DFT-r2SCAN run on O diffusion along the coincidence interface of Ir(111) with Ta-terminated WC-type TaN(0001), matched at 16:13 surface cells, rotated by 13.9°, TaN strained by 2.7% and 2.7% (remark: this method missed its lab check; an idealized interface) finished: activation energy including any defect formation (along [-101]) = 2.82 eV, activation energy including any defect formation (along [1-21]) = 2.82 eV, activation energy in the easiest direction minus the bulk's = -0.04 eV, activation energy in the easiest direction minus the bulk's, plus the segregation energy = -4.58 eV
rev-vdW-DF2//r2SCAN+rVV10 run on (100) surface of Si0.5Ge0.5 in the 2×1 reconstruction with one H at each end of every dimer, etch step (*Ge)2(*SiH)Ge• + NF3(g) → (*Ge)2(*SiH)GeF + NF2(g) (the dangling bond taking F from NF3), 1.22 nm² cell (remark: not checked against measurements; one random arrangement of the alloy) finished: adsorption energy before reaction (negative if bound) = -0.15 eV, reaction energy (from the separated reactants to the separated products) = -2.08 eV, reaction energy (from the separated reactants to the adsorbed products, before desorption) = -2.23 eV, desorption energy of the gaseous product = 0.16 eV